Simulation summary

CaVMnP2 (space group I-4m2) by HSE06 hybrid DFT -> computed bandgap Eg for a single spin orientation 0.82 eV